compound  case  functional  remark  out-of-plane IR intensity per cell [km/mol]
SiO₂(101) (α-cristobalite, 4.9 single silanols/nm²)  band of the bend of OH bonded to Hf (2 modes per cell) at the reacting site before the step Hf-O-H* + Hf(NMe2)4 → Hf-O-Hf(NMe2)3* + HNMe2 (earlier: HfCl4 binds at O-H and loses Cl as HCl, then H2O replaces the grafted group's Cl with OH, releasing HCl (three times)), in-plane cell area of 1.6 nm²  r²SCAN+rVV10  not checked against measurements; less sure, as it couples to atoms that were held  7.5